formula  space group  case  functional  calculated bandgap [eV]
Hf₂Zr₃Rh  R-3m, no. 166  keeping the Hf₂Ti₃Rh lattice  sX-LDA  0.00
CF₅NS₂  P-1, no. 2  -  HSE06+D3(BJ)  4.68
Cu4Zn2Sn2SeS7  Pm  -  r2SCAN0  2.22
ordered WS₁.₅Te₀.₅  Pm, no. 6  -  r2SCAN+D3(BJ)  1.01